Calculated properties

formula & symmetry & method & magnetic moment [μ_B/atom] \\
\hline
tetragonal scheelite bismuth vanadate & - & r2SCAN & 0.0 \\
BiScO4 & P4/m & r2SCAN & 0.0 \\